Computed values

| Crystal | Theory | Remark | Nearest Re neighbor distance in the transition-state geometry of the most favorable hop [Å] | zTS − z_top(clean) for the lowest-barrier hop [Å] | QTAIM (Bader) charge at the saddle point of the lowest-barrier hop [e] | Magnitude of the adatom's Hirshfeld magnetic moment (spin only) at the easiest hop's transition state [Bohr magnetons] |
|---|---|---|---|---|---|---|
| single adatom of W on the Ru(0001) substrate capped with one pseudomorphic Re layer | r²SCAN+rVV10 | the added element's arrangement is assumed | 2.37 | 1.86 | 0.23 | 0.00 |